## InGaZnO4 (amorphous, low density, 4.75 g/cm³), O atom (bonded to 3 In and 1 Zn at 2.04 to 2.23 Å), melt-quench model no. 7, without defects
r2SCAN meta-GGA results
remark: such values missed their lab check; a learned potential made the glass
C_Q (e²qQ/h) of ¹⁷O: 2.61 MHz
asymmetry parameter η of the electric field gradient tensor: 0.81

## the reaction SiF* → F* + Si* on Rh(111)
r2SCAN+rVV10//rev-vdW-DF2 results
remark: the same calculation in rev-vdW-DF2 missed its lab check; the slab's lower magnetic state isn't used
forward activation barrier from the adsorbed reactant: 2.08 eV

## polar o-phase (Pca21) Hf0.5Zr0.5O2 (100) film with 6 layers of metal ions and vacuum on both sides, clean slab, biaxial strain of +3%, polar axis along c, alternating Hf/Zr layers
one-shot HSE06 on r2SCAN+rVV10 orbitals and geometries results
remark: not checked against measurements; it may have no barrier to the lower form; only metastable; the k-mesh can miss a band edge
ionisation energy of the positively polarised face: 8.21 eV
ionisation energy at the polarisation's negative face: 7.73 eV
electron affinity χ of the positively poled surface: 3.45 eV
Eea (negatively polarised face): 2.97 eV
computed E_gap (counting any surface states): 4.8 eV

## N at the Σ5 (001) twist grain boundary in fcc Cu, most stable site, one solute atom per 0.64 nm²
r2SCAN meta-GGA results
smallest N-Cu spacing around the N solute: 1.97 Å
net Bader charge of the N solute: -1.22 e
N solute Voronoi volume: 8.1 Å³